Calculated properties

Within r2SCAN meta-GGA, MnCo3 (space group P4/mmm) is found to have a volumetric mass density of 8.30 g cm⁻³, a decomposition energy (negative if stable) of 15 meV per atom, an atomisation energy per atom of 4.46 eV atom⁻¹ and a DOS at EF of 0.69 per eV per atom. V2CSb (space group No. 194) was studied in r2SCAN meta-GGA, where its volumetric mass density equals 7.18 g cm⁻³, its decomposition energy (negative if stable) equals 124 meV per atom, its atomisation energy per atom equals 5.23 eV atom⁻¹ and its DOS at EF equals 0.43 per eV per atom. Within r2SCAN meta-GGA, the magnesium beryllium oxide MgBe2O3 (space group No. 44) is found to have a volumetric mass density of 3.02 g cm⁻³, a decomposition energy (negative if stable) of 134 meV per atom and an atomisation energy per atom of 5.81 eV atom⁻¹. ZnGaGeN3 (space group No. 4) was studied in r2SCAN meta-GGA, where its volumetric mass density equals 6.10 g cm⁻³, its decomposition energy (negative if stable) equals 14 meV per atom and its atomisation energy per atom equals 4.19 eV atom⁻¹. Within r2SCAN meta-GGA, V2WRe (space group P4/mmm) is found to have a volumetric mass density of 13.90 g cm⁻³, a decomposition energy (negative if stable) of 15 meV per atom, an atomisation energy per atom of 6.51 eV atom⁻¹ and a DOS at EF of 0.42 per eV per atom. the zirconium tin oxide ZrSn2O6 (space group No. 162) was studied in r2SCAN meta-GGA, where its volumetric mass density equals 6.41 g cm⁻³, its decomposition energy (negative if stable) equals 99 meV per atom and its atomisation energy per atom equals 5.64 eV atom⁻¹. the silver magnesium tin sulfide Ag2MgSnS4 (space group No. 82) was studied in r2SCAN+rVV10, where its volumetric mass density equals 4.29 g cm⁻³, its decomposition energy (negative if stable) equals 28 meV per atom and its atomisation energy per atom equals 3.64 eV atom⁻¹. Within r2SCAN meta-GGA, lanthanum tantalate (space group No. 36) is found to have a volumetric mass density of 7.76 g cm⁻³, a decomposition energy (negative if stable) of -49 meV per atom and an atomisation energy per atom of 7.39 eV atom⁻¹.